Crystal  Space group  Functional  Mean Sr Bader volume [Å³]  Mean Mg Bader volume [Å³]  Mean Zn Bader volume [Å³]  Mean In Bader volume [Å³]
SrMgZn2In2  P-3m1  DFT-r2SCAN  21.0  7.4  24.3  32.5